| Formula | System | Theory | Remark | Result |
|---|---|---|---|---|
| the reaction SiH3Cl* → SiH3* + Cl* on Ni-terminated δ-Ni2Si(100) (axes b < a < c) precovered with 2.9 CH2CHCH2 per nm² | 1.05 nm² cell | harmonic transition-state theory on optB88-vdW//rev-vdW-DF2 | the same calculation in rev-vdW-DF2 missed its lab check on clean surfaces' barriers; the layer rearranges into a higher form than its reference, and a lower one may exist; the barrier may be too high, as the path starts above the reactants' lowest state; the barrier may be too low, as DFT didn't follow the whole path | log₁₀ of the forward rate constant kf (s⁻¹) at 200 °C 2.5; log₁₀ of the forward rate constant kf (s⁻¹) at 300 °C 4.2; log₁₀ of the forward rate constant kf (s⁻¹) at 400 °C 5.4; log10(k_rev/s⁻¹) at 300 °C, per site at unit coverages 2.2 |
| chlorinated m-HfO2(-111) with 2.3 terminal Cl and 6.9 bridging Cl per nm² | one impact of a neutral 15 eV Ar atom, incident along the normal, aimed at a point 0.1 Å from the highest Hf atom, on a line that passes 0.10 Å from Hf at the top and 1.27 Å from O 1.5 Å below the top, slab at 0 K | r2SCAN molecular dynamics | one trajectory, not a mean | kinetic energy of the remaining atoms at the end of the simulation (233 fs) 3.04 eV; end-of-run PE gain (after 233 fs) 6.27 eV; energy transferred to the surrounding solid, modelled by damping, over the full 233 fs trajectory 0.83 eV |
| clean MgO(100) surface | ordered monolayer of the phosphonic acid C10H6F17O3P (R-PO(OH)2 → RPO3H* + H*, R = 1H,1H,2H,2H-perfluorodecyl, H* on a surface anion), molecular coverage 2.84 nm⁻², 1 per periodic cell | r2SCAN+rVV10 on rev-vdW-DF2 geometries | this kind of calculation missed its lab check; such changes were mostly too negative | coating-induced work function change Δφ from the vacuum level shift under flat-band conditions 1.20 eV |
| NiSi2 thermal ALD (Ni(acac)2/purge/SiH3N(CH3)2/purge) on the Si-terminated (111) surface of NiSi2 | doses: 10 Pa for 2 s then 100 Pa for 10 s, with 5 s purges, acac: acetylacetonate | a mean-field microkinetic model on r2SCAN+rVV10//rev-vdW-DF2 (worse than guessing on published processes) | this model missed its lab check; the model has no sink for the precursor's carbon, so any that stays limits growth; saturation is unsure, as dense layers rebuild the surface; no growth of NiSi2, with solid SiO2 favoured; that may be false, as this functional puts deposition too far uphill; not yet steady | net Ni deposition per ALD cycle at 300 °C 0.00 atoms/nm²; net Si deposition per ALD cycle at 300 °C 0.0087 atoms/nm² |
| antipolar orthorhombic (Pbca) ZrO2 with Be on 3.12% of the cation sites and compensating vacancies on 1.56% of the O sites | clamped to the polar phase's (111) plane at -2% biaxial strain, in its own lowest orientation, one quasi-random Zr31BeO63 cell | r2SCAN | not checked against measurements | calculated Eg (counting any defect levels) 4.20 eV |
| Ir(C2H4)2(ads) → Ir(C2H4)(ads) + C2H4(ads) on Ir(100) | - | harmonic transition-state theory on rev-vdW-DF2 | this method missed its lab check on barriers | log10(k_rev/s⁻¹) at 300 °C, per site at unit coverages 8.8 |
| a-InGaO (In:Ga = 3:1) | In atom (bonded to 6 O; 2.99 Å from the defect) at interstitial H (charge -1; as a hydroxyl; nearest metals In at 2.6 Å, In at 2.6 Å, In at 3.0 Å, In at 3.0 Å and Ga at 3.2 Å) | r2SCAN | not checked against measurements; a learned potential made the glass; it may ionize in a larger cell; metals trap two of the electrons, and in HSE06 such forms are almost never as stable as charge +1; includes a lasting rearrangement of the glass; without the cell's charged background, about 0.2 eV higher per unit of positive charge; with the core hole its sign may differ | In 1s XPS binding energy shift (initial-state approximation) referenced to the mean of all In sites in the defect-free film 0.11 eV; ΔEB(In 1s, initial state) with respect to the same site in the defect-free cell 0.10 eV |
| bond scission in adsorbed Si2Cl6 yielding SiCl2SiCl3* + Cl* on the Ni/Si termination of NiSi(010) (Miller indices for b < a < c) | - | RPBE//rev-vdW-DF2 | DFT didn't follow the whole path; the reactant is unbound in this method, so this means little | Ea from the adsorbed reactant 0.83 eV |